Calculations on N2O adsorbed on Ru(0001) precovered with 2.9 tmm per nm² (1.02 nm² cell, tmm: trimethylenemethane) with rev-vdW-DF2 yield a shortest interfacial N–Ru bond, adsorbate N to surface Ru of 1.99 Å, a shortest interfacial O–Ru bond, adsorbate O to surface Ru of 2.10 Å, a N–N bond length in the adsorbate of 1.35 Å and a length of the N–O bond in the adsorbed state of 1.39 Å.